We ran r2SCAN on a neutral Hf-on-Nb antisite in HfNb2IrO8 (Cmmm) (24-atom cell) and found that its electronic density of states near the Fermi level (within about 0.4 eV) is 0.084 states/eV per atom. We ran HSE06 on the (001) face of CoPSe (Pbca) (11.1 Å thick layer) and found that its ionization potential (IP) is 5.38 eV. We ran PBEsol+DMFT on the (100) face of SrRhGa (P4/nmm) (8.7 Å thick layer) and found that its largest lasting magnetic moment of any d shell in the paramagnetic regime is 0.039 Bohr magnetons, its highest instantaneous on-site magnetic moment of the d electrons is 1.116 Bohr magnetons and its quasiparticle mass renormalization is 1.042. When the (001) face of TiSiO4 (P-42_1m) (17.1 Å thick layer) is calculated with LDA, the electron affinity is 3.93 eV. We ran PBEsol on the (100) surface of La2Rh2In3 (C2/m) (14.1 Å film) and found that its electronic density of states near the Fermi level (within about 0.2 eV) is 0.794 states/eV per atom. When the (100) face of Hf3Si2 (P4/mbm) (10.5 Å thick layer) is calculated with r2SCAN, the calculated band-gap energy is 0.00 eV. When the (100) face of Co3Ag2Cu2 (I4mm) (6.6 Å thick layer) is calculated with BLYP, the total magnetic moment per atom is 0.71 μ_B/atom. When Pt2AgB (P2_1/m) is calculated with PBEsol (remark: doubtful: it relaxed to a cell whose proportions differ from the given one's by over 8%), the bulk modulus is 203 GPa. We ran PBEsol on Vac_Pd⁰ (site 5 of 5) in Y3Pd12Bi (P4/mmm) (32-atom host supercell, chemical potentials taken from the elemental phases) and found that its defect formation energy is 1.30 eV. When ZrTi2Mn (P4/mmm) is calculated with PET-OMat-S (machine-learned potential), the average volume per atom is 16.7 Å³ per atom. We ran r2SCAN+rVV10 on the (0001) face of Co2Sn3 (P6_3/mmc) (12.6 Å thick layer) and found that its workfunction is 4.34 eV. When Te substituting for Cl (site 2 of 3) in Na4AgCl5 (C2/m) (1 in 15) is calculated with DD-PBE0, the calculated ε(lowest unoccupied) − ε(highest occupied) is 2.763 eV, the net spin magnetic moment per cell is 1 Bohr magnetons and the largest local spin magnetic moment μ_spin is 0.579 Bohr magnetons. We ran r2SCAN on a neutral C interstitial in Ti3Mo3Al2 (R32) (32-atom cell) and found that its max. displacement of host atoms is 0.396 Å. We ran PBEsol on In_Zr⁰ (site 1 of 2) in Zr3In (I4/mmm) (periodic cell with 36 atoms) and found that its electronic density of states near the Fermi level (within about 0.4 eV) is 0.941 states/eV per atom. We ran PBEsol on AlGaSbAs (Cmmm) and found that its enthalpy of formation is -0.15 eV/atom. We ran PBEsol on the (001) face of MgSn2 (C2/m) (8.6 Å thick layer) and found that its surface formation energy is 0.42 J/m².